Computed values

monoclinic Ag$_{3}$Cl$_{5}$ [C2/m], +3% uniaxial strain along [010] by PET-OMat-S (machine-learned potential) → strain energy 0.475 meV atom⁻¹, σ$_{uniaxial}$ (tensile > 0) 0.190 GPa
NaAgZnSnS4 [I-4], +2% biaxial strain in the (100) plane by PET-OMAD-S (machine-learned potential) → strain energy 2.312 meV atom⁻¹, half-trace of the in-plane stress tensor (compression negative) 0.749 GPa
tetragonal Au$_{2}$SnSb [P4/mmm], +1.6% uniaxial strain along [110], other dimensions held by PET-MAD-S 1.6 (machine-learned potential) → strain energy 2.415 meV atom⁻¹, σ$_{uniaxial}$ (tensile > 0) 2.043 GPa
monoclinic Sr$_{2}$GaP$_{2}$O$_{8}$F$_{2}$ [P2$_{1}$/c], +1.5% biaxial strain in the (001) plane, other dimensions held by r2SCAN+D3(BJ)-ATM → strain energy 3.553 meV atom⁻¹, half-trace of the in-plane stress tensor (compression negative) 2.863 GPa
LiMoPO [Pmma], -2.4% biaxial strain in the (100) plane by r²SCAN → strain energy 10.64 meV atom⁻¹, half-trace of the in-plane stress tensor (compression negative) -4.863 GPa
V2CrSi6 [C222], +3% biaxial strain in the (100) plane, other dimensions held by r²SCAN (remark: doubtful) → strain energy 32.80 meV atom⁻¹
monoclinic ScAg$_{5}$ [C2/m], -1% biaxial strain in the (010) plane by PET-MAD-S 1.6 (machine-learned potential) → strain energy 0.737 meV atom⁻¹, half-trace of the in-plane stress tensor (compression negative) -0.728 GPa
orthorhombic IrRh$_{3}$Al$_{12}$ [Imm2], +3.6% shear strain between [100] and [001] by CHGNet 0.3.0 (machine-learned potential) → strain energy 0.381 meV atom⁻¹, tangential stress 0.279 GPa
rhombohedral MgGa$_{2}$HfO$_{6}$ [R3], +1.5% uniaxial strain along [0001] by r²SCAN → strain energy 1.803 meV atom⁻¹, σ$_{uniaxial}$ (tensile > 0) 3.601 GPa
In5P4Sb [I-4m2], -0.75% uniaxial strain along [001] by GFN1-xTB (tight binding) → strain energy 0.208 meV atom⁻¹, σ$_{uniaxial}$ (tensile > 0) -0.315 GPa
okayamalite (Ca$_{2}$B$_{2}$SiO$_{7}$), +1% uniaxial strain along [100] by PET-OMAD-S (machine-learned potential) → strain energy 0.769 meV atom⁻¹, σ$_{uniaxial}$ (tensile > 0) 2.439 GPa
rhombohedral Ti$_{2}$Te$_{3}$ [R-3], -1.5% biaxial strain in the (10-10) plane by PET-OMat-S (machine-learned potential) → strain energy 3.409 meV atom⁻¹, half-trace of the in-plane stress tensor (compression negative) -1.450 GPa
rhombohedral LuSF [R-3m], +1.12% shear strain between [0001] and [11-20] by PET-OMat-S (machine-learned potential) → strain energy 0.192 meV atom⁻¹, tangential stress 0.305 GPa
tetragonal TiCo$_{2}$Sn [P4/mmm], -1% biaxial strain in the (001) plane by MACE-MPA-0 (machine-learned potential) → strain energy 2.249 meV atom⁻¹, half-trace of the in-plane stress tensor (compression negative) -2.518 GPa
orthorhombic RuSb [Pnma], +0.8% biaxial strain in the (010) plane by CHGNet 0.3.0 (machine-learned potential) (remark: doubtful: it relaxed to a cell whose proportions differ from the given one's by over 8%) → strain energy 0.493 meV atom⁻¹, half-trace of the in-plane stress tensor (compression negative) 0.438 GPa
orthorhombic In$_{4}$AlP$_{4}$Sb [Imm2], +3% biaxial strain in the (001) plane, other dimensions held by GFN1-xTB (tight binding) → strain energy 19.80 meV atom⁻¹, half-trace of the in-plane stress tensor (compression negative) 3.739 GPa
monoclinic ZrPt$_{2}$S$_{6}$ [C2/m], -0.5% uniaxial strain along [010] by PET-OMAD-S+D3(BJ) (machine-learned potential) (remark: doubtful: it relaxed to a cell whose proportions differ from the given one's by over 8%) → strain energy 0.212 meV atom⁻¹, σ$_{uniaxial}$ (tensile > 0) -0.721 GPa
cubic Cs$_{2}$PbHgCl$_{6}$ [Fm-3m], -2.4% uniaxial strain along [111] by PET-MAD-S 1.6+D3(BJ) (machine-learned potential) → strain energy 1.445 meV atom⁻¹, σ$_{uniaxial}$ (tensile > 0) -0.581 GPa
monoclinic In$_{2}$Ti$_{2}$O$_{7}$ [C2/m], -1% biaxial strain in the (001) plane by r²SCAN → strain energy 2.056 meV atom⁻¹, half-trace of the in-plane stress tensor (compression negative) -2.194 GPa
trigonal Ti$_{3}$MoAl$_{2}$ [P-3m1], -1.5% uniaxial strain along [0001] by MS-B86bl → strain energy 3.593 meV atom⁻¹
tetragonal Sb$_{2}$InSn [P4/mmm], -2% biaxial strain in the (001) plane by PET-OMAD-S (machine-learned potential) → strain energy 10.31 meV atom⁻¹, half-trace of the in-plane stress tensor (compression negative) -3.118 GPa
rhombohedral LaRu$_{2}$FeO$_{6}$ [R3], -1.2% biaxial strain in the (0001) plane by GGA-PBEsol (remark: doubtful) → strain energy 2.280 meV atom⁻¹, half-trace of the in-plane stress tensor (compression negative) -2.594 GPa
Te2SeSO8 [Cm, #8], uniaxial [100] strain of -0.8% by MACE-MPA-0 (machine-learned potential) → strain energy 0.234 meV atom⁻¹, σ$_{uniaxial}$ (tensile > 0) -0.568 GPa
Mn3Zn11 [Immm], -3% biaxial strain in the (001) plane, other dimensions held by MACE-MPA-0 (machine-learned potential) → strain energy 16.61 meV atom⁻¹, half-trace of the in-plane stress tensor (compression negative) -6.452 GPa